DFT results

Calculations on the (100) monoclinic Au2Pd6Zr surface (C2/m) (t_film = 8.4 Å) with HISS (remark: doubtful: it includes the strain energy of another functional's geometry) yield a γ_surf of 1.51 J/m².
With DFT (r2SCAN), we obtain for the (100) tetragonal AuCuInPt surface (I-4m2) (t_film = 4.0 Å) a γ_surf of 1.10 J/m².
Calculations on the (11-20) hexagonal AsBiNa6 surface (P-6m2) (t_film = 5.2 Å) with hybrid DFT (HSE06) yield a γ_surf of 0.28 J/m².
With PET-MAD-S 1.6+D3(BJ) (machine-learned potential), we obtain for the (100) orthorhombic ordered InP0.25As0.75 surface (Pmn21) (t_film = 10.7 Å) a γ_surf of 0.74 J/m².
With PET-OMat-S (machine-learned potential), we obtain for the (010) surface of PdAu2Sn4 (C2/m) (6.3 Å film) a γ_surf of 0.62 J/m².
With r2SCAN+SOC, we obtain for the (100) surface of Pd3In (Pmmn) (9.2 Å film) a γ_surf of 1.30 J/m².
Calculations on the (110) tetragonal IrY5Zn4 surface (P4/mmm) (t_film = 4.9 Å) with DFT (r2SCAN) yield a γ_surf of 1.17 J/m².
With SG4, we obtain for the (110) tetragonal Fe4Hf5Zn surface (P4/mmm) (t_film = 8.8 Å) (remark: doubtful: it includes the strain energy of another functional's geometry) a γ_surf of 2.33 J/m².